Simulation summary

crystal	system	functional	remark	result
Si2H6 adsorbed on a (111) rhodium surface already carrying 1.3 acetylacetonate groups per square nanometer	1.57 nm² cell, acac: acetylacetonate	RPBE//rev-vdW-DF2	the same calculation in rev-vdW-DF2 missed its lab check on clean surfaces; an adsorbed state may be short-lived; only a state on top of the layer, and a chemisorbed one may have been missed; it may split as it lands	E_ads (negative if bound) 0.17 eV
CH3N(CH2)CH2C(CH3)(O)O* → CH3N(CH2)CH2* + CH3C(O)O* on Cu(111)	-	rev-vdW-DF2	not checked against measurements	reaction energy at infinite separation of the adsorbed species -0.39 eV
bare Si(100), with buckled dimers (p(2×2))	reaction PCl3 → PCl* + Cl* + Cl*, 1.18 nm² cell	r2SCAN+rVV10	-	length of the new Cl-Si bond in the product (shortest of 3) 2.07 Å; length of the new Cl-Si bond in the product (longest of 3) 2.28 Å; d_P-Si (new bond, product state) 2.21 Å
gaseous nacnac	name: the neutral radical of the N,N'-dimethyl-2,4-pentanediiminato ligand	ωB97M-V without VV10//ωB97X-D3(BJ)	-	μ 1.55 D